With r²SCAN, we obtain for Cl trapped at a vacancy of N in TiAlN2 [I4_1/amd, no. 141] (Cl next to 3 Al, 3 Ti and 2 N, vacancy formation included, Cl from Cl2 gas, removed N referenced to the pure element) (remark: not checked against measurements) a dissolution energy neglecting zero-point vibrations of 5.26 eV and a solution energy E_sol including zero-point energy of 5.30 eV.
Calculations on Cl trapped at a vacancy in V (vanadium metal) [Im-3m, no. 229] (vacancy creation plus Cl insertion from a Cl2 gas reservoir, Cl–V coordination number 10) with r2SCAN+rVV10 on rescaled r2SCAN geometries (remark: not checked against measurements; run without spin, though r2SCAN would give the crystal moments) yield a dissolution energy neglecting zero-point vibrations of 0.79 eV and an impurity solution energy after r2SCAN zero-point correction of 0.80 eV.
With optB86b-vdW on r2SCAN geometries, we obtain for Mg on Rh's site in RhSi [Pnma] (rich limits set by the pure elements or spontaneous vacancies, ignoring other compounds) (remark: not checked against measurements) a heat of solution of bulk magnesium at the Rh-rich limit of 1.87 eV and a heat of solution of bulk magnesium at the Si-rich limit of 0.30 eV.
Calculations on Br at an interstitial site (Br_i) in Ti2N (dititanium nitride) [P4_2/mnm, no. 136] (lowest-energy site, Br referenced to HBr with H2 as by-product) with PBEsol on rescaled r2SCAN geometries (remark: not checked against measurements) yield a dissolution energy neglecting zero-point vibrations of 4.05 eV and an impurity solution energy after r2SCAN zero-point correction of 4.07 eV.